Computed values

Within r2SCAN on HSE06 geometries, the Al(Ga)–F(i) center in wurtzite GaN (charge 0, spin 1/2, about Cs symmetry, nucleus: Ga with 4 N at 1.96 to 1.97 Å, 2.56 Å from the atom with the most spin) (remark: this charge is never the stable one; the isotropic part lacks core polarization; in a test radical the isotropic part was over 25% off the all-electron value) is found to have an isotropic ⁶⁹Ga hyperfine coupling a of -55.6 MHz and an axial ⁶⁹Ga hyperfine coupling b (A∥ = a + 2b) of 1.35 MHz.